First-principles data

Within r2SCAN, θ-CuAl2 (112)[1-10] STGB with interstitial B (Γ = 1/0.83 atoms/nm²) (remark: not checked against measurements) is found to have a segregation energy at the most stable site, relative to an interstitial site in bulk CuAl2 (negative = favourable) of -0.01 eV.
Within r2SCAN, interstitial O at the coincidence interface of Al-terminated θ-CuAl2(001) with TiN(001) (energetically preferred interstitial site, solute coverage of one atom per 0.72 nm², surface unit cells matched 1:4, relative rotation 0°, 0.3% and 0.3% strain on TiN) (remark: not checked against measurements; an idealized interface, with no sites tried inside the TiN) is found to have a solute segregation energy from a bulk interstitial position in CuAl2 (negative for binding) of -0.26 eV.
Within r2SCAN+rVV10, interstitial B at the coincidence interface of Al-terminated θ-CuAl2(001) with two sheets of graphene (one solute atom per 1.08 nm², matched at 3:20 surface cells, rotated by 15°, graphene strained by 3.5% and -0.4%) (remark: not checked against measurements; an idealized interface, with no sites tried inside the graphene) is found to have a segregation energy at the most stable site, relative to an interstitial site in bulk CuAl2 (negative = favourable) of -0.05 eV.
interstitial N at the metastable form of the coincidence interface of Al-terminated θ-CuAl2(001) with Ta-terminated WC-type TaN(0001) (Γ = 1/1.08 atoms/nm², 3:15 interface supercell, twisted by 15°, TaN lattice strained 0.1% and -3.7%) was studied in RPBE (remark: not checked against measurements; an idealized interface, with no sites tried inside the TaN; the clean interface may be only metastable), where its segregation energy at the most stable site, relative to an interstitial site in bulk CuAl2 (negative = favourable) equals -0.51 eV.